DFT results

Compound  System  Method  Result
α-AlF3(01-12) at its sixfold site  top Al atom (originally bonded to 6 F) carrying 2 CH3 (the surface has 2 F fewer), 1.92 nm² cell  r2SCAN+rVV10  Bader charge q of the aluminum atom 2.53 e; total ligand charge by Bader partitioning -1.47 e; displacement of the Al atom away from the surface 0.98 Å; shortest bond length between the Al atom and the surface 1.79 Å; remaining surface coordination of the Al atom, ligands excluded 3
clean InAs(110) surface  reaction Al (adatom) + In (top layer) → Al (top layer) + In (adatom) (incorporation of an adatom), 1.57 nm² cell  r2SCAN+rVV10  Bader charge of the Al adatom 1.02 e; q_Bader(Al, top layer) 1.94 e